DFT results

r2SCAN run on 4H-SiC (space group P63mc), Cl on C's site next to N on C's site, in its lowest form at each charge (remark: not checked against measurements) finished: relaxation volume ΔV_rel of the 0 charge state = 13.6 Å³, dE_f/dε for biaxial strain in the (001) plane, tension positive, q = 0 = -380 meV/%, rate of change of the formation energy with uniaxial-stress tensile strain along [100], q = 0, lowest value over orientations = -260 meV/%, highest slope of formation energy vs. tensile strain among defect orientations, uniaxial stress along [100], charge 0 = -87 meV/%
PBEsol run on Ni (space group Fm-3m), Mn on Ni's site next to a vacancy of Ni, in the lowest form on its migration path (remark: a rival form or path lies close; the same calculation in RPBE missed its lab check) finished: defect relaxation volume = -2.0 Å³
r²SCAN (VASP) run on boron arsenide (BAs) (space group F-43m, no. 216), Sc replacing B at the coherent twin interface with (111) twin plane, rotational twin, charge state 0 finished: relaxation volume at a bulk-like site far from the fault plane = 18.8 Å³
r2SCAN run on rhodium aluminide (RhAl) (space group Pm-3m, no. 221), Br bound to the Al vacancy, bromine with 8 Rh and 6 Al in its coordination shell (remark: rough, from a coarse k-mesh) finished: defect relaxation volume = 10.4 Å³
HSE06 run on tetragonal rutile tin dioxide, Ar_i defect, lowest-energy structure on the migration pathway (remark: not checked against measurements) finished: relaxation volume ΔV_rel of the 0 charge state = 13.4 Å³
r2SCAN run on zirconium diboride (ZrB2) (space group P6/mmm, no. 191), fluorine diffusing interstitially, highest-energy transition state of (001) in-plane migration, F neighboring 2 B (remark: rough, from a coarse k-mesh) finished: defect relaxation volume = 13.7 Å³
r2SCAN run on diamond cubic silicon, Se_Si–Se_Si complex, most stable geometry for each charge state finished: relaxation volume ΔV_rel of the 0 charge state = 9.0 Å³, dE_f/dε for biaxial strain in the (001) plane, tension positive, q = 0 = -69 meV/%, rate of change of the formation energy with uniaxial-stress tensile strain along [110], q = 0, lowest value over orientations = -47 meV/%, highest slope of formation energy vs. tensile strain among defect orientations, uniaxial stress along [110], charge 0 = -17 meV/%
r2SCAN run on wurtzite gallium nitride (space group P63mc, no. 186), N_i–Sn_Ga complex, most stable geometry for each charge state (remark: the pair may not be bound; not checked against measurements) finished: defect relaxation volume in charge state +1 at EF = E_VBM = 19.2 Å³, relaxation volume of the defect with charge +1, electron chemical potential at the CBM = 24.9 Å³, strain derivative of the defect formation energy, dE_f/dε, for biaxial tension in the (001) plane, q = +1, EF at the VBM = -448 meV/%, strain derivative of the defect formation energy for uniaxial stress along [100] (tensile strain positive), charge state +1, EF at the VBM, minimum over defect orientations = -220 meV/%, maximum strain derivative of the defect formation energy over orientations, uniaxial tension along [100], charge state +1, Fermi level at the VBM = -79 meV/%
r2SCAN run on bixbyite indium(III) oxide (space group Ia-3, no. 206), O_i–Mo_In complex, most stable geometry for each charge state (remark: not checked against measurements) finished: defect relaxation volume in charge state +3 at EF = E_VBM = 7.2 Å³, relaxation volume of the defect with charge +3, electron chemical potential at the CBM = 23.4 Å³, min. slope of formation energy vs. (001) biaxial tensile strain across orientational variants of the defect, q = +3, EF = VBM = -101 meV/%, maximum dE_f/dε over defect orientations for biaxial tensile strain in the (001) plane, q = +3, EF at the VBM = -39 meV/%, strain derivative of the defect formation energy for uniaxial stress along [110] (tensile strain positive), charge state +3, EF at the VBM, minimum over defect orientations = -62 meV/%, maximum strain derivative of the defect formation energy over orientations, uniaxial tension along [110], charge state +3, Fermi level at the VBM = -5 meV/%
r2SCAN run on HZO (HfZrO4) (space group Pc, no. 7), La_Zr–La_Hf complex, ordered phase of the alloy, minimum-energy defect configuration at each q (remark: not checked against measurements) finished: relaxation volume ΔV_rel of the 0 charge state = 29.2 Å³, dE_f/dε for biaxial strain in the (001) plane, tension positive, q = 0 = -497 meV/%, formation energy change per unit tensile strain under [100] uniaxial stress, defect charge 0 = -125 meV/%
HSE06 run on 2H-aluminum nitride, Ti_Al–S_N complex, most stable geometry for each charge state (remark: not checked against measurements) finished: defect relaxation volume in charge state +1 at EF = E_VBM = 15.8 Å³, relaxation volume of the defect with charge +1, electron chemical potential at the CBM = 22.8 Å³, strain derivative of the defect formation energy, dE_f/dε, for biaxial tension in the (001) plane, q = +1, EF at the VBM = -286 meV/%, strain derivative of the defect formation energy for uniaxial stress along [100] (tensile strain positive), charge state +1, EF at the VBM, minimum over defect orientations = -107 meV/%, maximum strain derivative of the defect formation energy over orientations, uniaxial tension along [100], charge state +1, Fermi level at the VBM = -91 meV/%
r2SCAN run on hafnium silicate (HfSiO4) (space group I41/amd, no. 141), Si_Hf–F_O complex, most stable geometry for each charge state (remark: not checked against measurements) finished: defect relaxation volume in charge state +1 at EF = E_VBM = -6.4 Å³, relaxation volume of the defect with charge +1, electron chemical potential at the CBM = -2.4 Å³, strain derivative of the defect formation energy, dE_f/dε, for biaxial tension in the (001) plane, q = +1, EF at the VBM = 305 meV/%, strain derivative of the defect formation energy for uniaxial stress along [100] (tensile strain positive), charge state +1, EF at the VBM, minimum over defect orientations = 64 meV/%, maximum strain derivative of the defect formation energy over orientations, uniaxial tension along [100], charge state +1, Fermi level at the VBM = 225 meV/%